DFT results

BEEF-vdW predicts that K4In4AsP3 in P1 (remark: doubtful: it includes the strain energy of another functional's geometry) has an energy of mixing from KInP and KInAs in the C2/m structure of 1.667 meV/atom.
BEEF-vdW gives K4In4As3P in P1 (remark: doubtful: it includes the strain energy of another functional's geometry) an energy of mixing from KInP and KInAs in the C2/m structure of 1.605 meV/atom.